Computed values

formula & space group & case & method & density of states within about 0.2 eV of the Fermi level [states/eV per atom] \\
\hline
Ni2Cu3 & R-3m & (10-11) surface, 4.3 Å film & PBE & 1.114 \\